Computed values

With PBE, we obtain for Zn2As3I (space group C2/c) (+0.75% uniaxial strain along [010]) an a of 8.063 Å, a b-axis length of 9.441 Å, a c-axis lattice parameter of 7.799 Å, a theoretical density of 5.480 g cm⁻³, an average distance from each atom to its closest neighbor of 2.536 Å and a shortest As nearest-neighbour distance of 2.457 Å.
With r2SCAN, we obtain for CMoN₂Ti₂ (space group P-3m1) (+0.8% uniaxial strain along [1-100]) an a of 3.033 Å, a c-axis lattice parameter of 15.03 Å, a theoretical density of 6.462 g cm⁻³, an average distance from each atom to its closest neighbor of 2.125 Å, a shortest N nearest-neighbour distance of 2.108 Å and a distance from nitrogen to the furthest atom in its first coordination sphere of 2.256 Å.
With PBEsol, we obtain for the lithium lanthanum cadmium phosphide LiLaCdP₂ (space group Pmmm) an a of 3.986 Å, a b-axis length of 4.079 Å, a c-axis lattice parameter of 5.889 Å, a theoretical density of 5.553 g cm⁻³, an average distance from each atom to its closest neighbor of 2.624 Å and a shortest Cd nearest-neighbour distance of 2.706 Å.
Calculations on intermetallic MgTm₄Co (space group F-43m) with PBE yield an a of 13.37 Å.
With PBE, we obtain for Ge₂Ni₃PdSi₂ (space group Pm) (at 3 GPa) an a of 5.424 Å, a b-axis length of 3.393 Å, a c-axis lattice parameter of 5.845 Å, a theoretical density of 7.469 g cm⁻³, an average distance from each atom to its closest neighbor of 2.344 Å and a Pd-site bond length averaged over the 10 nearest neighbours of 2.626 Å.
Calculations on N₁₁Si₆Y₃ (space group P4bm) (at 1.5 GPa) with PBE yield an a of 9.926 Å, a c-axis lattice parameter of 4.870 Å, a theoretical density of 4.079 g cm⁻³, an average distance from each atom to its closest neighbor of 1.818 Å, a shortest N nearest-neighbour distance of 1.681 Å and a distance from nitrogen to the furthest atom in its first coordination sphere of 1.760 Å.
With r2SCAN, we obtain for trigonal Bi₂Mg₃ an a of 4.665 Å, a c-axis lattice parameter of 7.406 Å, a theoretical density of 5.841 g cm⁻³ and an average distance from each atom to its closest neighbor of 2.957 Å. Experimentally, Bi2Mg3 (P-3m1) has a = 4.675, c = 7.39 Å (hexagonal) and a density of 5.945 g/cm³ (298 K).
With PBEsol, we obtain for the strontium gallium niobium oxide Sr₂GaNbO₆ (space group P4/mmm) an a of 3.949 Å, a c-axis lattice parameter of 7.935 Å, a theoretical density of 5.822 g cm⁻³, an average distance from each atom to its closest neighbor of 2.095 Å, a shortest O nearest-neighbour distance of 1.943 Å and a distance from oxygen to the furthest atom in its first coordination sphere of 2.024 Å.
Calculations on NbWMo2S8 (space group P3m1) (+0.75% biaxial strain in the (0001) plane) with PBE+D3(BJ) yield an a of 3.210 Å, a c-axis lattice parameter of 23.97 Å, a theoretical density of 5.629 g cm⁻³, an average distance from each atom to its closest neighbor of 2.422 Å, a shortest S nearest-neighbour distance of 2.412 Å and a distance from sulfur to the furthest atom in its first coordination sphere of 2.447 Å.
With PBEsol, we obtain for the hafnium titanium zirconium oxide HfTiZr₂O₈ (space group I-42m) an a of 5.014 Å, a c-axis lattice parameter of 10.34 Å, a theoretical density of 6.859 g cm⁻³, an average distance from each atom to its closest neighbor of 1.979 Å, a shortest Ti nearest-neighbour distance of 1.854 Å and a distance from titanium to the furthest atom in its first coordination sphere of 1.854 Å.
With r2SCAN+D3(BJ), we obtain for In₂SSe₂ (space group P-3m1) (+1% biaxial strain in the (0001) plane) an a of 3.944 Å, a c-axis lattice parameter of 9.335 Å, a theoretical density of 5.542 g cm⁻³, an average distance from each atom to its closest neighbor of 2.682 Å, a shortest In nearest-neighbour distance of 2.635 Å and a distance from indium to the furthest atom in its first coordination sphere of 2.873 Å.
With LDA, we obtain for cubic perovskite NaO₃Ta an a of 3.925 Å, a theoretical density of 6.920 g cm⁻³, an average distance from each atom to its closest neighbor of 2.125 Å, a shortest Ta nearest-neighbour distance of 1.962 Å and a distance from tantalum to the furthest atom in its first coordination sphere of 1.962 Å. In experiments on it, a = 3.888 Å (cubic perovskite type). In experiments on NaO3Ta (perovskite type, Pnma), the density is 7.119 g/cm³ (X-ray cell volume).
Calculations on the cadmium manganese telluride CdMnTe₂ (space group Pm) with r2SCAN yield an a of 7.862 Å, a b-axis length of 4.575 Å, a c-axis lattice parameter of 7.883 Å, a theoretical density of 5.247 g cm⁻³, an average distance from each atom to its closest neighbor of 2.762 Å and a ∠(a, c) of the conventional cell of 109.4 °.
Calculations on intermetallic MnCuCd₂ (space group P4/mmm) (-1.2% biaxial strain in the (001) plane) with PBE yield an a of 3.058 Å, a c-axis lattice parameter of 7.363 Å, a theoretical density of 8.277 g cm⁻³, an average distance from each atom to its closest neighbor of 2.811 Å, a shortest Mn nearest-neighbour distance of 2.900 Å and a distance from manganese to the furthest atom in its first coordination sphere of 3.058 Å.
Calculations on the tungsten cobalt nickel silicide WCo₂Ni₂Si₇ (space group R3m) with PBEsol yield an a of 3.774 Å, a c-axis lattice parameter of 38.25 Å, a theoretical density of 6.502 g cm⁻³, an average distance from each atom to its closest neighbor of 2.311 Å, a shortest W nearest-neighbour distance of 2.332 Å and a distance from tungsten to the furthest atom in its first coordination sphere of 2.737 Å.
With PBE, we obtain for intermetallic Ni₆Al₇In₂ (space group R3) (+1.2% uniaxial strain along [1-100]) an a of 7.169 Å, a c-axis lattice parameter of 15.19 Å, a theoretical density of 5.722 g cm⁻³, an average distance from each atom to its closest neighbor of 2.459 Å, a shortest Ni nearest-neighbour distance of 2.424 Å and a distance from nickel to the furthest atom in its first coordination sphere of 2.854 Å.